Calculated properties

SnW2TaS8, Cl on the S site (next to 3 W) in a sheet, site fraction 1/32 / HSE06 hybrid DFT (remark: doubtful) / work function φ 6.07 eV
Cu4Ni4Rh(110) slab in I4/mmm, t_film = 10.7 Å / DFT (PBEsol) / surface energy 2.15 J/m2
Ga2RaBr6 in R3, freestanding sheet, 1-layer / r2SCAN+D3(BJ) / average nearest-neighbor distance ⟨d_NN⟩ 2.500 Å / height difference Δz between the highest and lowest atoms 4.240 Å / a 7.212 Å
TaSiP, thin (100)-oriented layer, ≈8-Å-thick layer with the outermost Ta substituted by W, indices in the ordered crystal's lattice basis / DFT (PBEsol) / average nearest-neighbor distance ⟨d_NN⟩ 2.477 Å / height difference Δz between the highest and lowest atoms 7.000 Å / nearest-neighbor distance between a substituted site and the rest of the film 2.432 Å
Al4Ni2Ru3Nb in Amm2 / DFT (PBEsol) / min. optical phonon freq. at Γ (imag. as negative) 97.65 1/cm
PbIn3Ru2 in Fmmm / optB86b-vdW (remark: doubtful: it includes the strain energy of another functional's geometry) / mixing energy relative to RuIn2 and RuPb2 in the P4/mmm structure 18.93 meV/atom
Zn5NiPd in P4/mmm, Au on the Zn site (14-fold site), site fraction 1/20 / DFT (PBEsol) / a 4.041 Å / length of lattice vector c 6.050 Å / average nearest-neighbor distance at the 14-coordinate dopant site 2.781 Å / volume change per atom 0.968 %
Cu3Ru4O12 in Im-3 / TM (remark: doubtful: it includes the strain energy of another functional's geometry) / formation enthalpy -0.88 eV atom⁻¹
Rh3ScY2, thin (010)-oriented layer, t_film ≈ 14 Å, surface ∥ parent {110}_cubic / r2SCAN meta-GGA (remark: doubtful) / D(E) averaged from about 0.2 eV below to about 0.2 eV above E_F 0.556 states/eV per atom
ZnPd5Hf in P4/mmm, neutral Pd vacancy (12-fold site), calculated in a cell of 28 atoms / HSE06 hybrid DFT / D(E) averaged from about 0.4 eV below to about 0.4 eV above E_F 0.282 states/eV per atom
Sn2FeLiO6(001) slab in C2/c, t_film = 5.5 Å / DFT (PBEsol) (remark: not the ground state) / magnetic moment per atom 0.50 μ_B/atom
Pt3CaP in I4mm / r2SCAN meta-GGA / a 4.013 Å / length of lattice vector c 10.81 Å
InAl2As2Sb in I-4m2, Ge substituting for As, 1 in 10 / OFR2 (remark: doubtful: it includes the strain energy of another functional's geometry) / ΔE_sub 1.41 eV
WNb2CN2(11-20) slab in P-6m2, t_film = 8.8 Å / r2SCAN meta-GGA / average nearest-neighbor distance ⟨d_NN⟩ 2.123 Å / height difference between the highest and lowest nuclei in the film 7.303 Å / minimum distance between any two atoms 1.987 Å
AlLaGe in P63/mmc, Si on the Al site, site fraction 1/12 / DFT-LDA (remark: doubtful: it includes the strain energy of another functional's geometry) / ΔE_sub 0.37 eV
ZnAg2I4 in Pmn21, Hg on the Zn site, site fraction 1/4 / HSE06 hybrid DFT / ΔE_sub 0.99 eV
Ag4InBi in F-43m, Mg substituting for In, 1 in 4 / MS0 / computed energy of the lowest unoccupied state relative to the highest occupied state 0.000 eV
Ga4ZnMgSe6Te2 in C2 / vdW-DF-cx / conduction-band effective mass 0.14 m_e
PtK2I4 in P4/mmm / DFT (PBEsol) / bulk modulus B 10 GPa
Zn3Cu2Ag in P4/mmm / r2SCAN meta-GGA / formation enthalpy -0.08 eV atom⁻¹
Cd3STe2 in Imm2, (010) surface, 13.3 Å film / HISS+SOC / ionization energy 5.98 eV
GeSi2C3 in Cm / r2SCAN meta-GGA / a 10.47 Å / cell length b 3.137 Å / length of lattice vector c 4.576 Å / calculated density 4.028 g/cm3 / average nearest-neighbor distance ⟨d_NN⟩ 1.772 Å / mean bond length at the Si site for 2-fold coordination 1.916 Å
Ge3Si2C(11-20) slab in P3m1, t_film = 9.2 Å / GAM / E_vac − E_CBM 4.31 eV
Ag2PdY3 in P4/mmm, Au on the Pd site, site fraction 1/4 / vdW-DF-C09 / D(E) averaged from about 0.4 eV below to about 0.4 eV above E_F 0.772 states/eV per atom